Formula; Symmetry; Method; Result; measured
lithium zinc antimonide; P63mc, no. 186; DFT (PBE); energy of formation -0.4 eV per atom; -
magnesium oxide; -; DFT (PBE); "density 3.48 g/cm³; energy above competing phases -1426 meV/atom; cohesive energy 4.99 eV/atom"; density 3.6 g/cm³ (periclase, specific gravity), cohesive energy 5.1879 eV per atom (cubic, 0 K)